First-principles data

Q: What does EAM (force field) give for PtCu3 (Fmmm)?
A: The V/N is 12 Å³/atom.

Q: What does PBEsol give for a Cd2ZnSe3(10-10) slab (P31m) (d_slab = 12.6 Å)?
A: The IP is 5.8 eV.

Task: estimate the HISS result for the (11-20) surface of NaBC (P63/mmc) (8.4 Å film).
Answer: theoretical direct band gap 2.181 eV

Task: estimate the r2SCAN result for Hf2ZrFe6Al3 (Immm) (remark: doubtful).
Answer: bulk modulus 113 GPa

Q: What does PBEsol give for a (0001)-oriented film of Co (approximately 10 Å thick)?
A: The electron work function is 5.1 eV.

Task: estimate the HSE06 result for a neutral S vacancy (site 6 of 6) in CdZn2S3 (Cm) (36-atom cell, from the pure elements) (remark: doubtful: it includes the strain energy of another functional's geometry).
Answer: E_form 2.3 eV

Task: estimate the rev-vdW-DF2 result for neutral Al on the W site (Al(W)) in Ti2WAl (Fm-3m) (simulation box of 32 atoms).
Answer: DOS within ~0.4 eV of EF 0.625 states/eV per atom

Q: What does r2SCAN give for Ti4TaMo3C6 (P1)?
A: The density is 7.478 g cm⁻³, the mean NN distance is 2.096 angstrom, the lattice parameter along the a axis is 5.276 angstrom, the unit cell dimension b is 6.144 angstrom, the unit-cell edge length c is 6.145 angstrom and the mean bond length at the Ta site for 5-fold coordination is 2.174 angstrom.

Task: estimate the PBEsol result for the (110) surface of RuPtNi3Al5 (P4mm) (6.3 Å film).
Answer: DOS within ~0.2 eV of EF 0.511 states/eV per atom

Task: estimate the optPBE-vdW result for Ti2InN MAX phase.
Answer: DOS within ~0.2 eV of EF 0.571 states/eV per atom

Task: estimate the WC result for BaMgCuAs2 (I-4m2).
Answer: DOS within ~0.2 eV of EF 0.478 states/eV per atom

Task: estimate the HSE12s result for YPdGa2Al4 (P4/mmm).
Answer: DOS within ~0.4 eV of EF 0.177 states/eV per atom

Task: estimate the r2SCAN+SOC result for a neutral Si vacancy (V(Si)) in TaSiC2 (P-4m2) (simulation box of 32 atoms).
Answer: DOS within ~0.4 eV of EF 0.301 states/eV per atom

Q: What does r2SCAN give for a neutral In vacancy (V(In)) in KInP (C2/m) (36-site supercell, all Δμ = 0 relative to the elemental phases)?
A: The E_form is 2.7 eV.

Q: What does r2SCAN give for a PtPd6Ag2(100) slab (C2/m) (d_slab = 4.1 Å)?
A: The mean NN distance is 2.697 angstrom, the vertical distance between the film's topmost and bottommost nuclei is 2.807 angstrom and the minimum distance between any two atoms is 2.602 angstrom.

Task: estimate the PBEsol result for FeNi5 (Cmmm).
Answer: longitudinal sound velocity vl (polycrystalline) 6.371 km s⁻¹, polycrystalline transverse sound velocity 3.461 km s⁻¹ and Debye temperature derived from elastic moduli 524.6 K